DFT results

At the MGGAC level, MgPdGa(100) (space group Pnma) (11.6 Å thick layer) shows a D(E) averaged from about 0.2 eV below to about 0.2 eV above E_F of 0.390 states/eV per atom.
According to r2SCAN-L, YMn4Si2 (space group Cmmm) has a D(E) averaged from about 0.2 eV below to about 0.2 eV above E_F of 0.642 states/eV per atom.
At the HSE06 level, La4RuIr(100) (space group Cmmm) (9.4 Å thick layer) shows a D(E) averaged from about 0.2 eV below to about 0.2 eV above E_F of 0.517 states/eV per atom.
According to r2SCAN, MgLaYAg (space group P4mm) has a D(E) averaged from about 0.2 eV below to about 0.2 eV above E_F of 0.921 states/eV per atom and an average band velocity magnitude at E_F of 2.748 10⁵ m/s.
According to HSE06, La2Sc2BiSb (space group I4mm) has a D(E) averaged from about 0.2 eV below to about 0.2 eV above E_F of 0.698 states/eV per atom.
At the r2SCAN level, HfZrSeTe3 (space group Cm) shows a D(E) averaged from about 0.2 eV below to about 0.2 eV above E_F of 0.125 states/eV per atom.
At the PBEsol level, a (001)-oriented film of CeSbTe (thickness ≈ 9 Å) shows a D(E) averaged from about 0.2 eV below to about 0.2 eV above E_F of 3.239 states/eV per atom, a spin polarization around the Fermi energy of 88.93 % and a maximum spin magnetic moment on a single atom of 0.646 μ_B.
At the HSE06 level, Hf4NbN4 (space group I4/m) shows a D(E) averaged from about 0.2 eV below to about 0.2 eV above E_F of 0.243 states/eV per atom.
According to PBEsol, Zr3In (space group P63/mmc) has a D(E) averaged from about 0.2 eV below to about 0.2 eV above E_F of 0.973 states/eV per atom, a G_VRH of 43.22 GPa, a Young's modulus (Voigt–Reuss–Hill average) of 114.0 GPa, an elastic stiffness coefficient c11 of 163.6 GPa, an elastic stiffness coefficient c12 of 86.98 GPa and an elastic stiffness coefficient c13 of 61.92 GPa.
At the r2SCAN+SOC level, the (100) surface of Pd5Cu2Sb (space group I4/mmm) (4.0 Å film) (remark: doubtful) shows a D(E) averaged from about 0.2 eV below to about 0.2 eV above E_F of 0.610 states/eV per atom.
At the r2SCAN level, LaRh2B2N(100) (space group I4/mmm) (5.8 Å thick layer) shows a D(E) averaged from about 0.2 eV below to about 0.2 eV above E_F of 0.306 states/eV per atom.
According to HSE06, a (101)-oriented film of Ti2Ni (slab thickness ca. 14 Å, Miller indices {310} referred to the underlying cubic lattice) has a D(E) averaged from about 0.2 eV below to about 0.2 eV above E_F of 0.644 states/eV per atom.
According to HSE06, MgNi4As2(001) (space group P42/mnm) (9.1 Å thick layer) has a D(E) averaged from about 0.2 eV below to about 0.2 eV above E_F of 0.497 states/eV per atom.
According to LDA, NbCoB2(010) (space group Pnma) (7.9 Å thick layer) has a D(E) averaged from about 0.2 eV below to about 0.2 eV above E_F of 0.605 states/eV per atom.
At the rVV10 level, HfZrS2Te2 (space group C2/m) shows a D(E) averaged from about 0.2 eV below to about 0.2 eV above E_F of 0.152 states/eV per atom, a G_VRH of 19.41 GPa, a Young's modulus (Voigt–Reuss–Hill average) of 47.99 GPa and a ν_VRH of 0.236.
According to HSE06, GdAg2 (space group I4/mmm) has a D(E) averaged from about 0.2 eV below to about 0.2 eV above E_F of 0.339 states/eV per atom, a spin polarization around the Fermi energy of 7.96 % and a maximum spin magnetic moment on a single atom of 7.128 μ_B.
At the HSE06 level, a (0001)-oriented film of Ag4Cu (thickness ≈ 11 Å, indexed as {111} in the underlying cubic cell, Li substituted for the outermost Ag) shows a D(E) averaged from about 0.2 eV below to about 0.2 eV above E_F of 0.319 states/eV per atom.
At the r2SCAN level, the (100) surface of Co2PtSi2 (space group P4/mbm) (6.6 Å film) shows a D(E) averaged from about 0.2 eV below to about 0.2 eV above E_F of 0.561 states/eV per atom, a spin polarization around the Fermi energy of -6.50 % and a maximum spin magnetic moment on a single atom of 1.554 μ_B.
At the r2SCAN level, the (100) surface of Pd5Au (space group Cmmm) (7.8 Å film) shows a D(E) averaged from about 0.2 eV below to about 0.2 eV above E_F of 1.716 states/eV per atom.
At the BEEF-vdW level, V3Cr2 (space group I4/mmm) shows a D(E) averaged from about 0.2 eV below to about 0.2 eV above E_F of 1.241 states/eV per atom.
At the r2SCAN+SOC level, the (101) surface of HfCuGe2 (space group P4/nmm) (10.4 Å film) shows a D(E) averaged from about 0.2 eV below to about 0.2 eV above E_F of 0.464 states/eV per atom.
According to HISS+SOC, TaNb2C3(100) (space group P4/nmm) (6.3 Å thick layer) has a D(E) averaged from about 0.2 eV below to about 0.2 eV above E_F of 0.310 states/eV per atom.
According to rev-vdW-DF2, a sheet of NbAsSe5 (space group P21/m) (2 layers) (remark: doubtful) has a D(E) averaged from about 0.2 eV below to about 0.2 eV above E_F of 0.359 states/eV per atom.
According to WC, a (100)-oriented film of Pd2Au2Bi (film thickness ~14 Å, plane indexed on the ordered lattice, Pt replacing the outermost Au atoms) (remark: doubtful: the cells may differ in a second way, such as a distortion that only some of them made, so their differences needn't come from the stated change) has a D(E) averaged from about 0.2 eV below to about 0.2 eV above E_F of 0.552 states/eV per atom.
According to HSE06, PdAu2Zn2(0001) (space group R-3m) (9.5 Å thick layer) (remark: doubtful) has a D(E) averaged from about 0.2 eV below to about 0.2 eV above E_F of 0.198 states/eV per atom.
At the AM05 level, the (101) surface of Zr2Ni2Sb (space group P4/mbm) (9.6 Å film) shows a D(E) averaged from about 0.2 eV below to about 0.2 eV above E_F of 0.712 states/eV per atom.
At the HSE06 level, a (001) film of CuSn2 (about 12 Å thick, with Sb for the outermost Sn) (remark: doubtful) shows a D(E) averaged from about 0.2 eV below to about 0.2 eV above E_F of 0.233 states/eV per atom.
According to r2SCAN, potassium silver trifluoride(100) (space group Pnma) (9.2 Å thick layer) has a D(E) averaged from about 0.2 eV below to about 0.2 eV above E_F of 0.242 states/eV per atom.
According to HSE06, TaNi5(100) (space group C2/m) (15.2 Å thick layer) has a D(E) averaged from about 0.2 eV below to about 0.2 eV above E_F of 0.374 states/eV per atom.
At the HISS level, NbCu2(10-11) (space group P6/mmm) (10.5 Å thick layer) shows a D(E) averaged from about 0.2 eV below to about 0.2 eV above E_F of 0.314 states/eV per atom.
At the PBEsol level, the (001) surface of Mo2C (space group Pnnm) (10.5 Å film) shows a D(E) averaged from about 0.2 eV below to about 0.2 eV above E_F of 0.754 states/eV per atom.
According to PBEsol, Ge5Si3C2 (space group Imm2) has a D(E) averaged from about 0.2 eV below to about 0.2 eV above E_F of 0.114 states/eV per atom, a G_VRH of 62.89 GPa, a Young's modulus (Voigt–Reuss–Hill average) of 157.0 GPa, a ν_VRH of 0.248, a theoretical Vickers hardness (H_v, empirical model) of 9.497 GPa and a polycrystalline longitudinal sound velocity of 6.372 km/s.